Computed values

According to DFT-r2SCAN, LaMg2Zn3 (space group P6/mmm, no. 191) has a number of 5d electrons per lanthanum atom in filled states of 3.1, a band center ε_5d − EF of occupied La states of -1.66 eV, a number of 4f electrons per lanthanum atom in filled states of 0.2, a band center ε_4f − EF of occupied La states of -1.01 eV, a number of 3d electrons per zinc atom in filled states of 10 and a band center ε_3d − EF of occupied Zn states of -7.33 eV.

At the DFT-r2SCAN level, W12SiB6 (space group Im-3, no. 204) shows a number of 5d electrons per tungsten atom in filled states of 4.9, a band center ε_5d − EF of occupied W states of -3.04 eV, a number of 3p electrons per silicon atom in filled states of 2.9, a band center ε_3p − EF of occupied Si states of -4.77 eV, a number of 2p electrons per boron atom in filled states of 2.6 and a band center ε_2p − EF of occupied B states of -4.78 eV.

At the DFT-r2SCAN level, Sr(BF4)Br (space group Pmn21, no. 31) shows a number of 2p electrons per boron atom in filled states of 0.8, a barycentre of the filled part of the B 2p band referenced to the valence band edge Ev of -7.89 eV, a number of 4p electrons per bromine atom in filled states of 5.7, a barycentre of the filled part of the Br 4p band referenced to the valence band edge Ev of -1.45 eV, a number of 2p electrons per fluorine atom in filled states of 5.6 and a barycentre of the filled part of the F 2p band referenced to the valence band edge Ev of -5.63 eV.

According to r²SCAN+rVV10, BaAg2SiTeS3 (space group P1, no. 1) has a number of 4d electrons per silver atom in filled states of 9.9, a barycentre of the filled part of the Ag 4d band referenced to the valence band edge Ev of -4.28 eV, a number of 5p electrons per barium atom in filled states of 6.0, a barycentre of the filled part of the Ba 5p band referenced to the valence band edge Ev of -13.65 eV, a number of 3p electrons per silicon atom in filled states of 2.3 and a number of 5s electrons per tellurium atom in filled states of 1.8.

According to r²SCAN+U, orthorhombic La2CoO4 has a number of 2p electrons per oxygen atom in filled states of 4.9 and a barycentre of the filled part of the O 2p band referenced to the valence band edge Ev of -3.08 eV.

According to DFT-r2SCAN, Ta2RhPt6 (space group C2/m, no. 12) has a number of 5d electrons per tantalum atom in filled states of 3.8, a band center ε_5d − EF of occupied Ta states of -3.75 eV, a number of 4d electrons per rhodium atom in filled states of 8.3, a band center ε_4d − EF of occupied Rh states of -3.10 eV, a number of 5d electrons per platinum atom in filled states of 8.9 and a band center ε_5d − EF of occupied Pt states of -3.83 eV.

At the r²SCAN+rVV10 level, Rb4KTl3I8 (space group R-3m) shows a number of 4p electrons per rubidium atom in filled states of 6.0, a barycentre of the filled part of the Rb 4p band referenced to the valence band edge Ev of -9.85 eV, a number of 3p electrons per potassium atom in filled states of 6.0, a barycentre of the filled part of the K 3p band referenced to the valence band edge Ev of -12.69 eV, a number of 6s electrons per thallium atom in filled states of 2.0 and a barycentre of the filled part of the Tl 6s band referenced to the valence band edge Ev of -3.58 eV.

According to r²SCAN+rVV10, LiGaZrCl6 (space group P-31c, no. 163) has a number of 4s electrons per gallium atom in filled states of 1.9, a barycentre of the filled part of the Ga 4s band referenced to the valence band edge Ev of -2.63 eV, a number of 4p electrons per gallium atom in filled states of 0.8, a number of 4d electrons per zirconium atom in filled states of 2.4, a number of 3p electrons per chlorine atom in filled states of 5.4 and a barycentre of the filled part of the Cl 3p band referenced to the valence band edge Ev of -2.90 eV.

At the DFT-r2SCAN level, Hf3SiN (space group Cmcm, no. 63) shows a number of 5d electrons per hafnium atom in filled states of 2.9, a band center ε_5d − EF of occupied Hf states of -2.53 eV, a number of 3p electrons per silicon atom in filled states of 3.0, a band center ε_3p − EF of occupied Si states of -3.13 eV, a number of 2p electrons per nitrogen atom in filled states of 4.1 and a band center ε_2p − EF of occupied N states of -5.17 eV.

At the DFT-r2SCAN level, ScCoRhIn (space group F-43m, no. 216) shows a number of 3d electrons per scandium atom in filled states of 1.8, a band center ε_3d − EF of occupied Sc states of -2.06 eV, a number of 3d electrons per cobalt atom in filled states of 7.9, a band center ε_3d − EF of occupied Co states of -1.61 eV, a number of 4d electrons per rhodium atom in filled states of 8.4 and a band center ε_4d − EF of occupied Rh states of -2.32 eV.

At the r²SCAN+rVV10 level, Y4SnSb2Se (space group P2/m, no. 10) shows a number of 5s electrons per antimony atom in filled states of 1.5, a band center ε_5s − EF of occupied Sb states of -9.32 eV, a number of 5p electrons per antimony atom in filled states of 3.9, a band center ε_5p − EF of occupied Sb states of -2.42 eV, a number of 4p electrons per selenium atom in filled states of 4.7 and a band center ε_4p − EF of occupied Se states of -4.25 eV.

At the r²SCAN+rVV10 level, Rb6ScS4 (space group P63mc, no. 186) shows a number of 4p electrons per rubidium atom in filled states of 6.0, a band center ε_4p − EF of occupied Rb states of -13.64 eV, a number of 3d electrons per scandium atom in filled states of 1.7, a number of 3p electrons per sulfur atom in filled states of 5.2 and a band center ε_3p − EF of occupied S states of -3.97 eV.

At the r²SCAN+rVV10 level, Ba2CdThTe5 (space group Cmc21) shows a number of 5p electrons per barium atom in filled states of 6.0, a barycentre of the filled part of the Ba 5p band referenced to the valence band edge Ev of -12.91 eV, a number of 4d electrons per cadmium atom in filled states of 10, a barycentre of the filled part of the Cd 4d band referenced to the valence band edge Ev of -8.19 eV, a number of 6d electrons per thorium atom in filled states of 2.4 and a number of 5f electrons per thorium atom in filled states of 0.6.

At the DFT-r2SCAN level, Mn3Pt7 (space group C2/m, no. 12) shows a number of 3d electrons per manganese atom in filled states of 5.5, a band center ε_3d − EF of occupied Mn states of -3.03 eV, a number of 5d electrons per platinum atom in filled states of 9.0 and a band center ε_5d − EF of occupied Pt states of -3.45 eV.

At the DFT-r2SCAN level, Sc4InSbN2 (space group P-6m2) shows a number of 5s electrons per antimony atom in filled states of 1.6, a band center ε_5s − EF of occupied Sb states of -10.20 eV, a number of 5p electrons per antimony atom in filled states of 3.6, a band center ε_5p − EF of occupied Sb states of -3.80 eV, a number of 2p electrons per nitrogen atom in filled states of 4.2 and a band center ε_2p − EF of occupied N states of -4.29 eV.

At the DFT-r2SCAN level, Ca2Pd6BAs (space group Pmmn, no. 59) shows a number of 4d electrons per palladium atom in filled states of 9.3, a band center ε_4d − EF of occupied Pd states of -3.10 eV, a number of 2p electrons per boron atom in filled states of 2.5, a band center ε_2p − EF of occupied B states of -4.43 eV, a number of 4s electrons per arsenic atom in filled states of 1.6 and a band center ε_4s − EF of occupied As states of -11.97 eV.